| Formula | Symmetry | Functional | Static dielectric constant |
|---|---|---|---|
| SnV4O12 | C2 | r²SCAN | 8 |
| Li$_{2}$PbHfF$_{8}$ | I$\bar{4}$ | PBE0 | 11 |
| Mg$_{2}$Zn$_{3}$SeS$_{4}$ | Cmc2$_{1}$ | r²SCAN | 8 |
| Cd$_{2}$GeO$_{4}$ | Pnma | HSE06 | 7 |
| La$_{2}$W$_{2}$O$_{9}$ | P2$_{1}$/c | r²SCAN | 28 |
| Zn$_{3}$PBr$_{2}$Cl | Pm | HSEsol | 8 |
| Ag$_{2}$HgO$_{2}$ | P4$_{3}$2$_{1}$2 | HSEsol | 8 |
| Na$_{5}$Ca$_{3}$Sb$_{2}$O$_{10}$ | P1 | r2SCAN+U | 13 |